First-principles data

ScAgCuIn in F-43m / HSE12 / VRH Poisson's ratio: 0.321